Calculated properties

PBEsol predicts that TbPdAl₅ (space group P4/mmm) has a magnetization M of 0.82 μB per atom. r2SCAN predicts that Fe₆CoNi₅ (space group P2/m) (at 9 GPa) has a magnetization M of 1.76 μB per atom.